B2GP-PLYP-D3(BJ)//ωB97X-D3(BJ) predicts that the gas-phase dissociation GeMe(NMe2) → GeMe + NMe2 (remark: not checked against measurements) has a 0 K bond dissociation energy of 3.36 eV.

B2GP-PLYP-D3(BJ)//ωB97X-D3(BJ) predicts that the gas-phase dissociation MoOCl(OEt) → MoOCl + OEt (remark: not checked against measurements; a structure keeps a stray imaginary mode) has a 0 K bond dissociation energy of 4.24 eV.

ωB97M-V//ωB97X-D3(BJ) predicts that the gas-phase dissociation GaMe2(NSi2H6) → GaMe2 + NSi2H6 (remark: not checked against measurements) has a 0 K bond dissociation energy of 4.29 eV.

CCSD(T)//ωB97X-D3(BJ) gives the gas-phase dissociation SnCl(NMe2) → Sn(NMe2) + Cl (remark: not checked against measurements) a 0 K bond dissociation energy of 4.10 eV.

ωB97M-V//ωB97X-D3(BJ) predicts that O atom loss from gaseous ReOCl to form ReCl (remark: not checked against measurements; a ground state's spin is unsure) has a 0 K bond dissociation energy of 6.39 eV.

ωB97M-V//ωB97X-D3(BJ) predicts that the gas-phase dissociation NbOBr → NbO + Br (remark: not checked against measurements) has a 0 K bond dissociation energy of 3.87 eV.

CCSD(T)//ωB97X-D3(BJ) gives the gas-phase dissociation SeHMe → SeH + CH3 (remark: not checked against measurements) a 0 K bond dissociation energy of 2.62 eV.

B2GP-PLYP-D3(BJ)//ωB97X-D3(BJ) predicts that the separation of gas-phase Ga(OH2) into neutral Ga and H2O fragments (remark: not checked against measurements) has a 0 K bond dissociation energy of 0.19 eV.

r²SCAN-D4//ωB97X-D3(BJ) predicts that Br atom loss from gaseous MoOBr4 to form MoOBr3 (remark: not checked against measurements) has a 0 K bond dissociation energy of 1.65 eV.

ωB97M-V//ωB97X-D3(BJ) gives the gas-phase dissociation CF3CF=CH2 → CF3 + CH2=CF (parent molecule: 2,3,3,3-tetrafluoropropene) (remark: not checked against measurements) a 0 K bond dissociation energy of 4.66 eV.

B2GP-PLYP-D3(BJ)//ωB97X-D3(BJ) gives F atom loss from gaseous WHF5 to form WHF4 (remark: not checked against measurements) a 0 K bond dissociation energy of 4.33 eV.

PBE0-D3(BJ)//ωB97X-D3(BJ) predicts that the loss of CF3 from Al(CF3)3 to give Al(CF3)2 in the gas phase (remark: not checked against measurements) has a 0 K bond dissociation energy of 2.96 eV.

CCSD(T)//ωB97X-D3(BJ) gives the gas-phase dissociation AlH2(NHMe) → AlH(NHMe) + H (remark: not checked against measurements) a 0 K bond dissociation energy of 3.65 eV.

ωB97M-V//ωB97X-D3(BJ) gives the gas-phase bond cleavage of (CF3)2C=CH2 giving CF3C(CF2)CH2 + F (parent molecule: hexafluoroisobutene) (remark: not checked against measurements) a 0 K bond dissociation energy of 4.87 eV.

B2GP-PLYP-D3(BJ)//ωB97X-D3(BJ) predicts that the loss of SiCl3 from Co(SiCl3)(CO) to give Co(CO) in the gas phase (remark: not checked against measurements) has a 0 K bond dissociation energy of 3.22 eV.

CCSD(T)//ωB97X-D3(BJ) gives the gas-phase dissociation AcOEt → CH3CHOC(O)CH3 + H (parent molecule: ethyl acetate) (remark: not checked against measurements) a 0 K bond dissociation energy of 4.15 eV.